crystal & symmetry & case & method & remark & result \\
\hline
amorphous In-Ga-Zn oxide (In:Ga:Zn = 3:1:1) & - & O atom (neighbours Zn at 1.96 Å (which has 4 O), Zn at 2.06 Å (4 O), In at 2.10 Å (6 O), In at 2.21 Å (7 O); H at 2.28 Å; 2.28 Å from the defect) at interstitial H (charge 0; as H on metal; nearest metals Zn at 1.7 Å, Zn at 2.0 Å, In at 2.9 Å, In at 3.0 Å and In at 3.2 Å) & DFT-r2SCAN & a learned potential made the glass; the structure isn't a minimum in HSE06; this form is never the stable one in HSE06 & A$_{iso}$(¹⁷O) -29.4 MHz; smallest-magnitude principal value of the ¹⁷O hyperfine tensor -15.2 MHz; ¹⁷O hyperfine principal value (intermediate in magnitude) -15.4 MHz; principal value of A(¹⁷O) with the largest magnitude -57.7 MHz \\
F on O's site in amorphous In-Ga-Zn oxide (In:Ga:Zn = 1:1:4) & - & at an O site originally bonded to Zn at 1.99 Å, Zn at 2.03 Å, Zn at 2.04 Å, Zn at 2.09 Å & HISS & a learned potential made the glass; not checked against measurements; one site in one model & (-/+) level's depth below the conduction band minimum -0.55 eV \\
clean (0001) facet of Ru & - & reaction [C5H7O2]* + Ru(C6H6)(chd) → [C5H7O2]Ru(C6H6)* + chd (Ru(C6H6)(chd) = (benzene)(1,3-cyclohexadiene)ruthenium) at a full inhibitor layer of acetylacetone (enol) (bound by Hacac → C5H7O2* + ½ H2; 2.5 per nm²), 1.57 nm² periodic slab, gas held at 10 Pa & transition-state theory on rev-vdW-DF2//r²SCAN+rVV10 & not checked against measurements; from a constrained structure, not a true saddle; with estimated vibrations & log10(r$_{net}$ / s⁻¹) per site at 150 °C, competing reactions neglected -28.1; log10(r$_{net}$ / s⁻¹) per site at 250 °C, competing reactions neglected -23.0; log10(r$_{net}$ / s⁻¹) per site at 350 °C, competing reactions neglected -19.4 \\
free-standing (110) slab of tetragonal (P42/nmc) HfO$_2$ with 6 cation layers & - & indexed with a = 3.6 Å, b = 3.6 Å, c = 5.2 Å, coverage of 4 H$_2$O per 26 Å² on each surface & PBEsol on r²SCAN+rVV10 geometries & the same calculation in r2SCAN+rVV10 missed its lab check; the bare film was held to its symmetry & ΔE$_{ads}$ per H$_2$O vs. the bare slab (exothermic if negative) -1.274 eV \\
the reaction MoO2(acac)2(g) + 4 NH3(g) → Mo(s) + 4 HCN(g) + 6 CO(g) + 11 H2(g) & - & acac: acetylacetonate & r²SCAN+rVV10//rev-vdW-DF2 & this method missed its lab check, putting depositions too far uphill & E$_{elec}$(products) − E$_{elec}$(reactants) 20.99 eV; reaction Gibbs energy at 200 °C with all gaseous species at partial pressures of 1 bar 7.53 eV; reaction Gibbs energy at 300 °C with all gaseous species at partial pressures of 1 bar 5.31 eV; reaction Gibbs energy at 400 °C with all gaseous species at partial pressures of 1 bar 3.08 eV \\
single Ga adatom on suspended monolayer 1H (trigonal prismatic) MoS$_2$ with one Mo site occupied by Nb & - & adsorption site, 81-atom periodic sheet & r²SCAN+rVV10 & - & ε$_{HOMO}$ relative to E$_{vac}$ on the atom's side -5.85 eV; E$_{LUMO}$ vs. vacuum level on the side with the atom -4.11 eV \\
SiFI2(a) → SiI2(a) + F(a) on the (110) face of CsCl-prototype RuSi terminated by both Ru and Si & - & - & r²SCAN+rVV10//rev-vdW-DF2 & the same calculation in rev-vdW-DF2 missed its lab check & energy barrier for the surface reaction from the adsorbed initial state 1.50 eV \\
TaI$_5$(ad) + Al(N(CH$_3$)$_2$)3(ad) → TaI$_4$(ad) + Al(N(CH$_3$)$_2$)3I(ad) on Al$_3$Ta(110) (Al-terminated) & - & - & r²SCAN+rVV10//rev-vdW-DF2 & this method puts whole depositions too far uphill & reaction energy E$_{rxn}$, non-interacting separate adsorbates -0.60 eV \\
amorphous In-Ga oxide (In:Ga = 2:1) & - & O atom (neighbours Ga at 1.88 Å (which has 5 O), In at 2.05 Å (6 O), In at 2.18 Å (6 O); 2.75 Å from the defect) at interstitial H (charge -1; as H on metal; nearest metals Ga at 1.5 Å, Ga at 2.6 Å, Ga at 2.9 Å, In at 2.9 Å and In at 3.3 Å) & DFT-r2SCAN & such values missed their lab check; a learned potential made the glass; usually not the lowest form at this charge; includes a lasting rearrangement of the glass & NQCC C_Q for ¹⁷O 3.88 MHz; electric-field-gradient (EFG) asymmetry η 0.57 \\
β-ZrF4(100) & - & reaction Zr(CO)2* + 4 F* → Zr vacancy + ZrF4(CO)2(g) at a top Zr atom (originally bonded to 6 F), 1.54 nm² cell & rev-vdW-DF2//r²SCAN+rVV10 & not checked against measurements & desorption energy (E$_{des}$) of the etch product 2.68 eV \\
native copper oxide modeled as Cu$_2$O(100) with 5.6 bridging OH nm⁻² & - & reaction O-H* + AlMe3 → O-AlMe2* + CH4 (AlMe3 = trimethylaluminium), 1.43 nm² periodic slab, gas held at 10 Pa & transition-state theory on r²SCAN+rVV10 & this method missed its lab check on sticking probabilities & Arrhenius activation energy for reaction from the adsorbed state (250 °C) 0.44 eV; base-10 logarithm of the Arrhenius A factor for reaction from the adsorbed precursor state in s⁻¹ at 250 °C 12.8; log10[k(250 °C)/s⁻¹] for the adsorbed precursor state reacting 8.5; common logarithm of the rate coefficient for the reverse process (per second) at 250 °C -1.8; log10 of the reactive sticking coefficient at 250 °C 0.0 \\
gas-phase dissociation GeEt2Cl2 → GeEtCl2 + C2H5 & - & - & r²SCAN-D4//ωB97X-D3(BJ) & not checked against measurements & D_0 2.89 eV \\
Cu-Al compound CuAl$_2$ & I4/mcm, #140 & C–C interstitial–interstitial complex, modelled in a 96-site supercell of the θ phase & DFT-r2SCAN & not checked against measurements; only an order of magnitude, with no vibrational entropy & base-10 logarithm of the mass-action constant for pair formation at 100 °C (dilute solution, concentrations per host atom) 7.8; base-10 logarithm of the mass-action constant for pair formation at 400 °C (dilute solution, concentrations per host atom) 4.6 \\
ZrCo2Si2 & I4/mmm & - & r²SCAN + Boltzmann transport & this method missed its lab check & phonon-limited electrical resistivity along a at 373 K 23.0 μΩ cm; electrical resistivity due to phonon scattering at 373 K, current along c 9.75 μΩ cm; ρ$_{ph}$,avg at 373 K (average over directions) 15.8 μΩ cm \\
the reaction AlH* → Al* + H* on Al/Ir-terminated IrAl(110) & - & - & RPBE//rev-vdW-DF2 & this method puts whole depositions too far uphill & reaction energy E$_{rxn}$, non-interacting separate adsorbates 0.02 eV \\
tetragonal (P42/nmc) HfO$_2$:Y with Y at a cation-site fraction of 12.5% and compensating V_O at an O-site fraction of 3.12% & - & epitaxially strained to the (001) plane of the polar phase at 0% biaxial strain, in its own lowest-energy orientation, single Hf$_{28}$Y$_4$O$_{62}$ SQS & DFT-PBEsol & the same calculation in r2SCAN+rVV10 missed its lab check; the tetragonal cell is distorted, and is tetragonal only on average & ε$_r$^S (static, mean) 31.2; static permittivity normal to the film at fixed strain, with its fourfold axis in the film's plane 38.3; smallest principal static relative permittivity, strain-clamped 21.4; intermediate principal static κ at fixed strain 33.2; highest principal static k value at fixed strain 39.1 \\
the gas-phase dissociative ionization e⁻ + CrO2I2 → CrO2I + I⁺ + 2 e⁻ & - & - & B2GP-PLYP-D3(BJ)//ωB97X-D3(BJ) & not checked against measurements; the double hybrid and the other functionals disagree; includes a large, rough spin-orbit shift; spin-contaminated & E$_{th}$ (thermochemical, 0 K) 15.63 eV \\
gaseous Ir(acac)(cod) & - & name: (acetylacetonato)(1,5-cyclooctadiene)iridium & PBE0-D3(BJ)//ωB97X-D3(BJ) & not checked against measurements & VIE 6.82 eV; ionization energy (adiabatic) 6.70 eV; adiabatic electron affinity 0.31 eV; vertical detachment energy (VDE) of the anion 0.50 eV \\
NH/α-Al$_2$O$_3$(0001) adsorption system, fluorinated surface with 15.3 bridging fluorine atoms/nm² & - & 0.73 intact molecules per nm² & r²SCAN+rVV10 & at best metastable, as a reacted form is lower in r2SCAN+rVV10 & net atoms-in-molecules (Bader) charge on the adsorbate 0.01 e; vacuum level shift upon adsorption 0.19 eV; absolute Hirshfeld spin moment of the adsorbate 1.97 μB \\
SiHOC(CF$_3$)(CHC(CF$_3$)(O)) on the (211) surface of rhodium & - & - & rev-vdW-DF2 & some starts fell apart, so it may be short-lived & shortest O–Rh bond length between adsorbate and surface 2.08 Å; shortest C–Rh bond length between adsorbate and surface 2.10 Å; shortest Si–Rh bond length between adsorbate and surface 2.33 Å; max. O-C bond length (adsorbate) 1.38 Å; d$_{max}$(C-C) within the adsorbate 1.55 Å; d(O–Si) in the adsorbate 1.70 Å \\
alpha-quartz GeO$_2$ & - & germanium vacancy, charge-state-specific ground-state geometry & DFT-HSE06 & depends on the cell's size; not checked against measurements & P$_{min}$ (q = -2, E$_F$ at VBM), lowest principal value of the elastic dipole tensor P$_{ij}$ (P > 0 for expansion) -23.0 eV; elastic dipole tensor, middle principal component, q = -2, E$_F$ at VBM, positive if the defect expands the lattice -2.3 eV; highest principal component of the elastic dipole tensor, P$_{max}$ (charge state -2, Fermi level at the valence band maximum, positive for expansion of the host) 2.7 eV \\
InGaZnO$_4$ in the R3m structure with 25% Nb occupancy of the Zn positions (dopant density 3.1×10²¹ cm⁻³) & - & crystal with separate Ga and Zn layers, neutral dopants in a periodic supercell, undoped r2SCAN lattice parameters, without SOC & HSE06 on r²SCAN geometries & not checked against measurements & calculated undoped host band gap 2.996 eV \\
clean Cu(100) single-crystal surface & - & ordered monolayer of the carboxylic acid C19H38O2 (R-COOH → RCOO* + ½ H2, R = octadecyl), molecular coverage 5.26 nm⁻², 2 per periodic cell & rev-vdW-DF2 & this kind of calculation missed its lab check & film thickness from the topmost atom of the uncoated substrate to the topmost atom of the monolayer, ignoring hydrogen 22.6 Å \\
an isolated pair of neutral Ne and Sn atoms & - & lowest electronic state found, head-on collision, by centre-of-mass energy & scalar-relativistic ωB97M-V & not checked against measurements & distance of closest approach at 1 eV 2.049 Å; distance of closest approach at 3 eV 1.772 Å; distance of closest approach at 10 eV 1.480 Å; distance of closest approach at 30 eV 1.233 Å; distance of closest approach at 100 eV 0.975 Å; distance of closest approach at 300 eV 0.725 Å \\
calcium iridium silicide Ca$_2$Ir$_2$Si & C2/c, #15 & r2SCAN-optimized geometry with lattice parameters b < c < a & r²SCAN with spin–orbit coupling + Boltzmann transport with a constant mean free path & not checked against measurements & orbital MR (B ⊥ I, Bλ = 100 T nm, three-axis average) 1.3 %; orbital MR (B ⊥ I, Bλ = 1000 T nm, three-axis average) 45 %; longitudinal orbital MR ratio [ρ(B) − ρ(0)]/ρ(0) at Bℓ = 100 T nm, three-axis mean 0.78 %; longitudinal orbital MR ratio [ρ(B) − ρ(0)]/ρ(0) at Bℓ = 1000 T nm, three-axis mean 25 % \\
gas-phase dissociative ionization e⁻ + IrCp(CO)(CNMe) → IrCp(CNMe)⁺ + CO + 2 e⁻ & - & CNMe: methyl isocyanide & B2GP-PLYP-D3(BJ)//ωB97X-D3(BJ) & not checked against measurements & E$_{th}$ (thermochemical, 0 K) 9.26 eV \\
amorphous In-Ga-Zn oxide (In:Ga:Zn = 2:1:2) & - & O atom (bonded to 3 In; 2.81 Å from the defect) at an O vacancy holding one H (charge +1; as H on metal; the missing O was bonded to 3 In and 1 Ga; nearest metals Ga at 1.9 Å, In at 2.2 Å, In at 2.4 Å, In at 2.5 Å and Ga at 3.4 Å) & DFT-r2SCAN & such values missed their lab check; a learned potential made the glass & NQCC C_Q for ¹⁷O -4.18 MHz; electric-field-gradient (EFG) asymmetry η 0.73 \\
N2O adsorbed on Si0.5Ge0.5(100), with OH on each dimer's Si and H on its Ge, on alternate sides of the row & - & coverage 0.82 per nm², reacted: split into N2 (unbound) and O (on Si), 1 N-O bond opened & ωB97M-V//r²SCAN+rVV10 & not checked against measurements; one random arrangement of the alloy; other products may be lower & reactive adsorption energy E$_{ads}$ vs. gas-phase adsorbate (more negative = stronger binding) -5.21 eV \\
reaction IF$_7$(g) → IF$_6$(g) + F(g) & - & - & B2GP-PLYP-D3(BJ)//ωB97X-D3(BJ) & not checked against measurements & D_0 1.40 eV \\
amorphous Si3N4 with 4.3 NH2 and 4.3 NH per nm² & - & etch step (*N)3Si(NH2) + HF(g) → (*N)3SiF + NH3(g) (HF replacing NH2), at the Si that starts bonded to N at 1.72, N at 1.75, N at 1.77 and N at 1.77 Å, whose 1.72 Å bond breaks, 1.16 nm² cell & HSE06-D3(BJ)//r²SCAN+rVV10 with a CCSD(T) cluster correction & r2SCAN+rVV10 missed its lab check on barriers; its edge-sharing tetrahedra may be unusually reactive; one patch of a glass that a learned potential made; one site of one small amorphous model; the surface is metastable, as it has a lower form & activation energy from the adsorbed state 1.11 eV; ΔE‡ measured from the separated reactants 0.27 eV; transition-state energy relative to the adsorbed products 1.65 eV \\
amorphous In-Ga-Zn oxide (In:Ga:Zn = 5:1:3) & - & O atom (bonded to 2 In and 2 Zn at 2.03 to 2.37 Å), defect-free, quenched sample 1 & r²SCAN with semicore states & such values missed their lab check; a learned potential made the glass; the sign means little, as η is near 1 & NQCC C_Q for ¹⁷O -2.81 MHz \\
the reaction CH3CH2CH2C* → CH3CH2CHC* + H* on Co(0001) & - & - & r²SCAN+rVV10//rev-vdW-DF2 & the same calculation in rev-vdW-DF2 missed its lab check & energy barrier for the surface reaction from the adsorbed initial state 0.51 eV \\